Calculated properties

| Compound | System | Theory | Remark | Bader effective charge of nitrogen in the ground state [e] | Bader charge of N with the core hole (hole charge included) [e] | Increase in the adsorbate's Bader electron population with the core hole (an overestimate of the charge transfer) |
|---|---|---|---|---|---|---|
| SnO<sub>2</sub>(110) (rutile, clean surface) | N atom (in C9H17HfN2; bonded to 2 C and Hf; N-C 1.41 to 1.44 Å, N-Hf 2.12 Å) of reacted HfCp(NMe2)3 (split into C9H17HfN2 (on O) and C2H6N (on Sn)), at a coverage of 0.78/nm² | r²SCAN on r²SCAN+rVV10 geometries | other products may be lower | -1.29 | -1.21 | 0.28 |